[DD-r2SCAN] monoclinic hafnium oxide, pair made of C on the O site and W on the Hf site, in its lowest form at each charge (remark: its two charges lie on unlike sites or axes; not checked against measurements): (2-/-) thermodynamic transition level above the valence band edge = 5.45 eV, d(ET − EV)/dp, -1/-2 level = 19 meV/GPa, ∂(E_CBM − ε(-1/-2))/∂P = -11 meV/GPa
[RPBE//r2SCAN+rVV10] bare InAs(110), reaction NH3 → NH2* + H* (dissociative adsorption), 1.57 nm² cell (remark: r2SCAN+rVV10 missed its lab check on barriers): activation energy from the adsorbed state = 2.03 eV, energy of the transition state above the separated reactants = 1.41 eV, reverse barrier height Eb,rev = 0.39 eV
[r2SCAN+rVV10//rev-vdW-DF2] reaction Al(N(CH3)2)I* → AlI* + N(CH3)2* on Al/Cu-terminated θ-CuAl2(101) (remark: this method puts whole depositions too far uphill): surface reaction energy ΔE, each adsorbate in its own cell = 0.11 eV
[HSE06 ΔSCF on r2SCAN+rVV10 geometries] pristine Si0.5Ge0.5(100) with buckled dimers in a p(2×2) arrangement, N atom (bonded to 2 C and Si) of intact adsorbed SiMe2(NMe2)2, coverage 0.82 per nm² (remark: not checked against measurements; one random arrangement of the alloy; at best metastable, as a reacted form is lower): N 1s binding energy shift relative to N bonded to 2 C and one Si in gas-phase SiMe2(NMe2)2 = 0.84 eV
[r²SCAN] amorphous Ga-Zn oxide (Ga:Zn = 2:1), Ga atom (bonded to 4 O; 3.28 Å from the defect) at interstitial H (charge -1; as H on metal; nearest metals Zn at 1.7 Å, Zn at 1.7 Å, Ga at 2.5 Å, Ga at 3.1 Å and Ga at 3.3 Å) (remark: such values missed their lab check; a learned potential made the glass; usually not the lowest form at this charge; includes a lasting rearrangement of the glass): NQCC C_Q for Ga-71 = 5.4 MHz, asymmetry ηQ of the quadrupole coupling tensor = 0.87
[r2SCAN+rVV10] initially bare Nb(110), after adsorbing 3.3 Br per nm², removal of one surface atom as Nb(g), 0.92 nm² cell (remark: not checked against measurements; an upper bound): ΔE_removal at the most favorable site found, with any ligands drawn from the surface = 7.88 eV
[r²SCAN] In-Ga-Zn oxide (amorphous, 2:1:1 metal atomic ratio), O atom (bonded to 1 In, 1 Ga and 1 Zn; 3.14 Å from the defect) at interstitial H (charge -1; as H on metal; nearest metals In at 1.8 Å, In at 2.7 Å, Zn at 2.8 Å, Zn at 2.9 Å and Zn at 3.5 Å) (remark: such values missed their lab check; a learned potential made the glass; usually not the lowest form at this charge; the sign means little, as η is near 1): oxygen-17 quadrupolar coupling C_Q = -5.13 MHz, asymmetry ηQ of the quadrupole coupling tensor = 0.94
[r²SCAN] amorphous In-Zn-O with In:Zn = 1:5, Zn atom (bonded to 4 O; 3.68 Å from the defect) at an O vacancy holding one H (charge -1; as H on metal; the missing O was bonded to 2 In and 2 Zn; nearest metals Zn at 1.8 Å, Zn at 2.0 Å, In at 2.3 Å, In at 2.7 Å and Zn at 3.4 Å) (remark: not checked against measurements; a learned potential made the glass; it may ionize in a larger cell; metals trap two of the electrons, and in HSE06 such forms are almost never as stable as charge +1; without the cell's charged background, about 0.2 eV higher per unit of positive charge; with the core hole its sign may differ): initial-state Zn 1s core-level binding energy shift relative to the Zn average in the defect-free film = 0.34 eV, ΔEB(Zn 1s, initial state) with respect to the same site in the defect-free cell = 0.16 eV
[HSE06 on r2SCAN geometries] gallium antimonide (GaSb) in F-43m, sulfur on the antimony sublattice at the Sb-core 30° Shockley partial dislocation, Burgers vector 1/6⟨112⟩, line along ⟨110⟩, glide plane (111), core structure: glide set, with its core atoms paired along the line, one defect per 17.3 Å of line (remark: the same calculation in r2SCAN missed its lab check in Si; includes the potential of a charged line, which depends on the cell; an electronic state is unsure): binding energy to the dislocation (positive = attractive) for a mid-gap Fermi level, charge state -1 at the core and +1 in the bulk = 0.76 eV
[optB88-vdW//rev-vdW-DF2] dissociation of adsorbed SiFI into adsorbed SiI and F on Mo/Si-terminated tetragonal MoSi2(110) (remark: the same calculation in rev-vdW-DF2 missed its lab check; only an estimate, as no saddle converged): forward activation barrier from the adsorbed reactant = 0.98 eV
[r²SCAN] α-quartz silica in P3_221, pair made of Al on the Si site and S on the O site, charge +3: Bader charge on a single Si atom at 4.5 Å from the defect centre = 3.21 e
[PBEsol on HSE06 geometries] 4H-SiC in P63mc, S on C's site next to a vacancy of Si, 4H polytype, charge 0, spin 1, on the hexagonal site of C and the hexagonal site of Si, about Cs symmetry, nucleus: C with 3 Si at 1.82 Å, 3.33 Å from the atom with the most spin: carbon-13 contact hyperfine coupling = 42.4 MHz, ¹³C anisotropic hyperfine parameter b (A∥ = a + 2b) = 18.2 MHz, Voronoi spin population of the atom = 0.425 electrons
[HSE06] wurtzite gallium nitride in P6_3mc, pair made of Ge on the Ga site and Li on the Ga site, charge 0, spin 1/2, about Cs symmetry, nucleus: Ge with 4 N at 1.83 to 1.89 Å, part of the defect, 5.12 Å from the atom with the most spin: nuclear quadrupole coupling constant CQ of ⁷³Ge = 22.0 MHz, asymmetry of the EFG tensor = 0.19, Voronoi spin population of the atom = 0.001 electrons
[rev-vdW-DF2] transfer of CH2CHCHCH2 from adsorbed Rh(CH2CHCHCH2) to the Rh(100) surface, leaving a Rh adatom: Rh–C distance in the transition state, breaking bond = 3.21 Å, magnitude of the TS imaginary frequency with the slab atoms held fixed = 88 cm-1, net charge on the adsorbate at the saddle point (Bader partitioning) = -0.21 e, ZPVE correction to the forward barrier height = -0.01 eV
[PBEsol ΔSCF on r2SCAN+rVV10 geometries] beta-Ga2O3 (010) (clean surface), O atom (bonded to H and C, and to Ga of the surface; donating an H bond to O) of intact adsorbed MeOH, coverage 0.73 per nm² (remark: its lab check passed, but had no case like this; the surface is metastable, as it has a lower form): O 1s core-level binding energy (CLBE, from the surface's pre-adsorption vacuum level, aligned to one measured peak) = 539.02 eV, EB(O 1s) − EB(substrate O 1s) = 2.60 eV
[G0W0@ωB97X-D3(BJ)//ωB97X-D3(BJ)] gaseous TaCl5(NHMe2), name: pentachloro(dimethylamine)tantalum (remark: not checked against measurements): binding energy of the occupied level numbered 1 from the HOMO, degenerate sets counted once = 10.7 eV, binding energy of the occupied level numbered 2 from the HOMO, degenerate sets counted once = 11.3 eV, binding energy of the occupied level numbered 3 from the HOMO, degenerate sets counted once = 11.4 eV, binding energy of the occupied level numbered 4 from the HOMO, degenerate sets counted once = 12.4 eV, binding energy of the occupied level numbered 5 from the HOMO, degenerate sets counted once = 12.6 eV, binding energy of the occupied level numbered 6 from the HOMO, degenerate sets counted once = 13.1 eV
[r2SCAN molecular dynamics] bare monoclinic ZrO2(-111), one impact of a neutral 25 eV Ar atom, incident along the normal, on a line that passes 0.79 Å from O 1.2 Å below the top and 1.61 Å from Zr 1.2 Å below the top, slab at 0 K, depths below the host's highest atom, negative above it (remark: one trajectory, not a mean): kinetic energy of the substrate at t = 1.2 fs = 0.00 eV, kinetic energy of the substrate at t = 7.1 fs = 0.00 eV, kinetic energy of the substrate at t = 13 fs = 0.00 eV, kinetic energy of the substrate at t = 18.9 fs = 0.03 eV, kinetic energy of the substrate at t = 25 fs = 0.66 eV, kinetic energy of the substrate at t = 31.7 fs = 5.65 eV
[HSE06 on r2SCAN geometries] In-Ga-Zn oxide (amorphous, 3:1:2 metal atomic ratio), O atom (bonded to 1 In and 2 Zn; 3.41 Å from the defect) at interstitial H (charge -1; as H on metal; nearest metals In at 1.9 Å, In at 2.0 Å, Zn at 2.3 Å, Zn at 2.8 Å and In at 3.2 Å) (remark: such values missed their lab check; a learned potential made the glass; usually not the lowest form at this charge): oxygen-17 quadrupolar coupling C_Q = 3.46 MHz
[optB86b-vdW on r2SCAN geometries] TaC in Fm-3m, Bi on Ta's site, rich limits set by the pure elements or spontaneous vacancies, ignoring other compounds (remark: not checked against measurements): solution energy of Bi under Ta-rich conditions, relative to bulk Bi = 6.94 eV, solution energy of Bi under C-rich conditions, relative to bulk Bi = 6.34 eV
[PBEsol] polar o-Hf0.5Zr0.5O2 with 12.5% of the cations replaced by Ti, (111) film at +2% biaxial strain, one quasi-random Hf14Zr14Ti4O64 cell, single domain, axis 1 the long one and 3 along the polarization as counted from fluorite (remark: not checked against measurements): clamped-film piezoelectric coefficient d33,f along the film normal = -4.49 pm/V
[PBEsol at r2SCAN's lattice] zincite (zinc oxide), Li on the Zn site, charge -1, C3v symmetry, local vibrational mode: the highest of 2, 2-fold degenerate, in a phonon gap (remark: its lab check passed, but had no case like this): vibrational frequency in the harmonic approximation = 342 cm-1
[r2SCAN+rVV10] borophosphosilicate glass (BPSG) with 3 B and 2 P atoms per 14 Si atoms (Si28B6P4O75 cell), reaction Si-O + H2S → Si-SH + H-O of one molecule with one Si-O bond, at one 1.62 Å bond picked as typical, with the attacked Si bonded to 4 O, and the leaving O to 2 Si at an angle of 143° to the bond (remark: the glass is a bond-switching model; rough, as the saddle's unstable mode wasn't resolved): zero-point energy correction to the transition-state energy relative to the free gas and the empty glass = 0.11 eV
[RPBE on rescaled rev-vdW-DF2 geometries] Pt in place of one Ni atom 2.0 Å below the ferromagnetic Ni(111) surface (remark: the same calculation in rev-vdW-DF2 missed its lab check on pure metals): E_f(Pt_Ni) vs. solid Pt and FM bulk Ni = -0.11 eV, segregation energy relative to the equivalent site 4.0 Å below the surface (negative if this site is favored) = 0.09 eV
[LAK on r2SCAN geometries] In-Ga-Zn oxide (amorphous, 2:1:3 metal atomic ratio), O atom (bonded to 2 In and 2 Zn; 2.67 Å from the defect) at interstitial H (charge -1; as a hydroxyl; nearest metals Zn at 2.5 Å, In at 2.5 Å, Zn at 2.5 Å, Zn at 2.6 Å and In at 2.7 Å) (remark: such values missed their lab check; a learned potential made the glass; it may ionize in a larger cell; metals trap two of the electrons, and in HSE06 such forms are almost never as stable as charge +1): oxygen-17 quadrupolar coupling C_Q = -2.44 MHz
[HSE06 on r2SCAN geometries] amorphous Ga-Zn-O with Ga:Zn = 1:1, Ga atom (bonded to 4 O; 2.71 Å from the defect) at interstitial H (charge -1; as H on metal; nearest metals Ga at 1.6 Å, Zn at 1.7 Å, Zn at 2.7 Å, Ga at 2.7 Å and Ga at 3.2 Å) (remark: such values missed their lab check; a learned potential made the glass; usually not the lowest form at this charge; includes a lasting rearrangement of the glass): NQCC C_Q for Ga-71 = -17.2 MHz
[r²SCAN] aluminum arsenide (AlAs) in F-43m, in compression along [111], other stresses relaxed: small-strain Young's modulus = 140 GPa
[DD-RSH-CAM] InAl3P4 in P-43m, Cr on In's site, an ordered alloy (remark: this method missed its lab check on levels): full width at half maximum of the emission band at room temperature for electron capture at charge 0 = 0.30 eV
[r2SCAN on HSE06 geometries] cubic indium oxide, pair made of Mo on the In site and an In monovacancy, charge +1, spin 1/2, on the In site with 6 O at a mean 2.18 Å and the In site with 6 O at a mean 2.19 Å, about C1 symmetry, nucleus: Mo with 6 O at 1.75 to 2.20 Å, part of the defect, 5.45 Å from the atom with the most spin (remark: this charge is never the stable one): Voronoi spin population of the atom = 0.000 electrons
[r2SCAN-D4/SMD//B3LYP-D4 with no outer waters] aqueous conversion of [Ce(C2HO4)(H2O)8]³⁺ (capped square antiprismatic, singlet, ligand bound by 1 carboxyl O, protonated at carboxyl O) to [Ce(C2HO4)(H2O)6]³⁺ (square antiprismatic, singlet, ligand bound by 2 carboxyl O, protonated at carboxyl O), balanced by liquid water; ligand, in any protonation state: oxalate (remark: not checked against measurements): ΔG° at 25 °C = -10.6 kJ mol⁻¹
[HISS] Si dangling bond with N_3 back-bonding and an added S, near the Si3N4/GaN interface on the polar faces, 1.0 Å into the amorphous Si3N4 from interface 2, the N face, (000-1), of GaN against Si3N4 (remark: one site in one model; the site was built around H, so may be tight; a lower structure may be missing; not checked against measurements): dissociation energy for release of a free S atom, defect charge q = 0 in both initial and final states = 3.05 eV
[rev-vdW-DF2] Ni(CH2CHCH2)2(ads) on NiSi2(111) (Si-term., 5.2 CH2CHCH2/nm² preadsorbed), 1.15 nm² cell (remark: the surface itself rearranges; it may split as it lands; the layer has a lower arrangement that the search missed; the search may have missed a lower arrangement of the layer): longest Ni–C bond in the adsorbed species = 2.02 Å, d_max(C-C) within the adsorbate = 1.42 Å
[r²SCAN] Sn atom occupying an Ti site in amorphous Ti38B25N37, mean over sites (remark: not checked against measurements; a learned potential made the glass): substitutional defect formation energy (bulk Sn and bulk Ti reservoirs) = 4.77 eV